Simulation summary

Task: estimate the r2SCAN+SOC result for an In3NAsSb(010) slab [Cm] (4.1 Å thick film) (remark: doubtful: it includes the strain energy of another functional's geometry).
Answer: surface energy γ 0.4 J/m²

Task: estimate the r2SCAN+SOC result for a (110)-oriented surface of Ta-W compound TaW5 [C2/m] (6.0 Å thick film) (remark: doubtful: it includes the strain energy of another functional's geometry).
Answer: surface energy γ 4.0 J/m²

Task: estimate the N12-SX result for an ordered Mg0.8Zn0.2Se(11-20) slab [R3m] (6.2 Å thick film) (remark: doubtful: it includes the strain energy of another functional's geometry).
Answer: surface energy γ 0.5 J/m²

Task: estimate the SevenNet-0 (machine-learned potential) result for a (10-10)-oriented surface of Mn-Rh compound Mn5Rh [P-62m] (3.8 Å thick film) (remark: doubtful: the cells may differ in a second way, such as a distortion that only some of them made, so their differences needn't come from the stated change).
Answer: surface energy γ 2.6 J/m²

Task: estimate the GGA-PBEsol result for a (010)-oriented surface of Zr-Ir-Al compound ZrIr6Al5 [Cmmm] (6.3 Å thick film).
Answer: surface energy γ 2.5 J/m²

Q: What does GGA-PBEsol give for a (11-20)-oriented surface of KCdBiCl6 (potassium cadmium bismuth chloride) [P312] (13.8 Å thick film)?
A: The surface energy γ is 0.2 J/m².

Q: What does GGA-PBEsol give for a (101)-oriented surface of La-Cu-Ga compound La2Cu2Ga [P4/mbm] (5.2 Å thick film)?
A: The surface energy γ is 1.0 J/m².

Q: What does r2SCAN meta-GGA give for a (100)-oriented surface of Ti-Pd compound Ti3Pd7 [C2/m] (13.7 Å thick film)?
A: The surface energy γ is 2.0 J/m².

Task: estimate the BEEF-vdW result for a (100)-oriented surface of CoPdSi (cobalt palladium silicide) [P4/nmm] (3.5 Å thick film) (remark: doubtful: it includes the strain energy of another functional's geometry).
Answer: surface energy γ 1.9 J/m²

Q: What does DFT-LDA give for a Ga3P2As(010) slab [Cc] (5.8 Å thick film) (remark: doubtful: it includes the strain energy of another functional's geometry)?
A: The surface energy γ is 0.9 J/m².

Q: What does GGA-PBEsol give for the (001) surface of TiMoSi4 [C2/m] (7.1 Å film)?
A: The surface energy γ is 1.4 J/m².

Q: What does DFT-LDA give for a (11-20)-oriented surface of cesium hexafluoroplatinate(IV) [P-3m1] (9.3 Å thick film)?
A: The surface energy γ is 0.5 J/m².